Th₂HfO₆ (0001) surface (space group P3̄m1, no. 164) by r2SCAN → surface energy σ 0.79 J m-2